Q: What does GGA-PBE give for trigonal LaGd₃S₆ (space group P3m1, trigonal)?
A: The volume is 24.8 Å³ per atom.

Q: What does SCAN give for hexagonal WVS₄ (space group P6̄m2, hexagonal) (-1% biaxial strain in the (0001) plane)?
A: The density of states within about 0.2 eV of the Fermi level is 0.133 states/eV per atom, the spin polarisation near the Fermi level is -53.70 % and the largest spin moment on one atom is 0.952 μB.

Task: estimate the PET-OMat-S (machine-learned potential) result for cubic TiCo (space group Pm3̄m, cubic) (+0.75% biaxial strain in the (001) plane).
Answer: volume 13.4 Å³ per atom

Task: estimate the GGA-PBEsol result for a free-standing 2D crystal of MnGaAlS₄ (+4.5% uniaxial strain in its plane, at right angles to a shortest lattice vector, other dimensions held).
Answer: net moment 0.65 μB per atom

Q: What does PET-MAD-S 1.6 (machine-learned potential) give for tetragonal ordered PbS₀.₂Te₀.₈ (space group I4/mmm, tetragonal) (at 1.5 GPa)?
A: The volume is 32.4 Å³ per atom.

Task: estimate the rev-vdW-DF2 result for trigonal ordered TaSi₁.₅Ge₀.₅C₂ (space group P3m1, trigonal).
Answer: density 7.298 g/cm³, mean distance to the nearest neighbour 2.000 Å, lattice constant a 3.100 Å, lattice constant c 15.50 Å and mean distance from the Ta site to its first shell of neighbours 2.071 Å

Task: estimate the GGA-PBEsol result for a free-standing 2D crystal of NbSe₂ (-2.4% biaxial strain in its plane).
Answer: work function 5.54 eV

Q: What does GGA-PBEsol give for rhombohedral ordered Hf₀.₅Zr₀.₅O₂ (space group R3̄m, rhombohedral)?
A: The volume is 10.7 Å³ per atom.

Q: What does GGA-PBEsol give for tetragonal ordered GaAs₀.₅Sb₀.₅ (space group P4̄m2, tetragonal) (on the lattice of In2AsSb)?
A: The elastic constant C44 is 28.30 GPa, the longitudinal speed of sound in a polycrystal is 3.487 km/s, the transverse speed of sound in a polycrystal is 2.375 km/s and the elastic Debye temperature is 245.1 K.

Q: What does GGA-PBEsol give for Pb2HfSnO6 (space group P4/mmm)?
A: The energy of formation is -2.05 eV per atom.

Q: What does MS2 give for trigonal V₆PN₂ (space group P3̄1m, trigonal) (P-31m order with 33% unlike pairs) (remark: doubtful: it includes the strain energy of another functional's geometry)?
A: The energy relative to the P312 order is -15.41 meV/atom.

Task: estimate the r²SCAN result for orthorhombic BaAg₂SnS₄ (space group I222, orthorhombic).
Answer: mean electron mass 0.31 electron masses